Calculated properties

ZrAl [P4/mmm] was studied in r2SCAN meta-GGA, where its density of states within about 0.2 eV of the Fermi energy equals 0.679 states/eV per atom and its Fermi velocity averaged over the Fermi surface equals 5.262 10⁵ m/s.